| Compound | Space group | Method | E_form [eV/atom] |
|---|---|---|---|
| BiSbSc4Se2 | P2/m, no. 10 | r2SCAN | -1.4 |
| As4Co6Sr | P-6m2, no. 187 | r2SCAN | -0.2 |
| (C12H14N2)Cl2 | P-1 | r²SCAN+rVV10 | -0.2 |
| RhPt2Al3 | P4/mmm | r2SCAN | -1.0 |
| C6H5IN2O2 | P-1 | r²SCAN+rVV10 | -0.1 |
| Eu3AsBr3 | Pm-3m | r²SCAN+rVV10 | -2.0 |
| Br6CeSr | C2/m, no. 12 | r²SCAN+rVV10 | -2.0 |
| CrMo2V | P4/mmm, no. 123 | r2SCAN | 0.0 |
| C7H15F6N2O2P | P2_1, no. 4 | r²SCAN+rVV10 | -0.8 |
| Br5Cl2K3Mn2 | I4/mmm, no. 139 | r²SCAN+U+rVV10 | -1.7 |
| Sc4Ni3Pt | R-3m | r2SCAN | -0.7 |
| CaK2O10Si4 | P-1, no. 2 | r2SCAN | -3.0 |